PBEsol run on Y8GeP3Se4 (R-3m), substitutional S impurity at the P site (SP), 1 out of 6 finished: energy of substitution = -0.8 eV